Computed values

| Crystal | Space group | Case | Theory | Remark | Result |
|---|---|---|---|---|---|
| NiWO4 | P2_1/c | (0 0 1) face, 10.0 Å slab | HSEsol | - | electron affinity (EA) 4.87 eV |
| Mn2Fe3Pt2Ni3 | P4mm | - | HSEsol | not the ground state | mean density of states in a window of roughly ±0.2 eV centred on EF 0.268 states/eV per atom; near-EF spin polarization -15.41 %; largest local magnetic moment (spin contribution) 4.286 μ_B |
| Ga4Al2PAs5 | R3 | tellurium dopant on an arsenic site (site 2 of 3), 1 out of 20 | PBEsol+D3(BJ) | doubtful: it includes the strain energy of another functional's geometry | substitutional energy 0.92 eV |
| RbO8 | P4/mmm | neutral missing oxygen atom, supercell size: 36 atoms, chemical potential limit: O-rich | MACE-MPA-0 (machine-learned potential) | doubtful: it includes the strain energy of another functional's geometry | energy of formation 1.07 eV |
| KCuSe | P6_3/mmc | neutral potassium self-interstitial, 24 atoms/cell | HSE06 | doubtful | total spin magnetic moment of the cell 0.000 μ_B; largest local magnetic moment (spin contribution) 0.000 μ_B |
| MnRu2Al5 | I4/mmm | - | PET-OMat-S (machine-learned potential) | - | aggregate shear-wave velocity VS 3.609 km/s; θD from the mean sound velocity 499.3 K |
| UPTe | I4/mmm | (1 0 0) face, 8.0 Å slab | SevenNet-l3i5 (machine-learned potential) | - | surface energy per unit area 0.74 J/m² |
| CoAu2CuSn4 | P3m1 | (11-20) surface, 6.2 Å film | r2SCAN | - | mean density of states in a window of roughly ±0.2 eV centred on EF 0.622 states/eV per atom |
| Ti2RhSi2 | P4/mbm | - | r2SCAN | - | ΔEf -0.94 eV/atom |
| LiCu2Si | Fm-3m | silver dopant on a copper site, 1 out of 16 | PBEsol | - | substitutional energy 0.48 eV |
| SnGe2Se2Te | Cmc2_1 | (1 1 0) face, 11.4 Å slab | HSE06 | - | calculated smallest valence-to-conduction band gap at the same k-point 1.479 eV |
| Y5Au4Al | P4/mmm | (101) surface, 13.9 Å film | LDA | - | mean density of states in a window of roughly ±0.2 eV centred on EF 0.767 states/eV per atom |
| Hf2Zr2TiN5 | I4mm | - | PET-OMat-S (machine-learned potential) | without LO-TO splitting | highest Γ-point phonon frequency 602 cm-1 |
| CoAu5In4 | Cm | - | PBEsol | - | cell length a 13.49 Å; lattice parameter b 4.391 Å; cell length c 8.014 Å; crystallographic density Dx 12.73 g/cm^3; mean NN distance 2.675 Å; lattice parameter β (conventional cell) 124.3 degrees |
| Ti4WMn5 | P4/mmm | - | MACE-MPA-0 (machine-learned potential) | - | G_Hill 79.10 GPa; aggregate Young's modulus Y (VRH) 209.2 GPa; c11 350.6 GPa; c12 119.1 GPa; c13 120.7 GPa; c33 345.8 GPa |
| ScPdAu4 | - | (010) film, about 9 Å thick (on the ordered crystal's own axes), with Ag for the outermost Au | HSE06 | - | workfunction 4.25 eV |
| ceria (CeO2) | - | carbon dopant on an oxygen site, x_C = 3.85% | SCAN+rVV10 | - | total spin magnetic moment of the cell 2.001 μ_B; largest local magnetic moment (spin contribution) 0.740 μ_B |
| Mg2Pt5Sb | Pbam | neutral missing platinum atom (site 2 of 3), 32 atoms/cell | BEEF-vdW | - | mean density of states in a window of roughly ±0.4 eV centred on EF 0.363 states/eV per atom |
| 1T-TiSe2 | - | lead dopant on a titanium site, 1 out of 9 | LDA | - | mean density of states in a window of roughly ±0.4 eV centred on EF 0.406 states/eV per atom |
| rhombohedral Po | - | (10-10) face, 12.4 Å slab | r2SCAN | doubtful | surface energy per unit area 0.12 J/m² |
| LaYIn6 | P-6m2 | neutral yttrium-on-indium antisite defect (site 2 of 2), 24-atom cell, μi = μi(pure element) | HSE06 | doubtful: it includes the strain energy of another functional's geometry | energy of formation 0.10 eV |
| Cu4Al | P-3m1 | (0001) face, 20.3 Å slab | PBEsol | - | mean density of states in a window of roughly ±0.2 eV centred on EF 0.374 states/eV per atom |
| GaAlO2 | R-3m | - | HSE06 | - | calculated energy separation between the highest filled and lowest empty states 0.096 eV |
| Ba9In4N | P-1 | - | r2SCAN | - | mean density of states in a window of roughly ±0.4 eV centred on EF 0.966 states/eV per atom |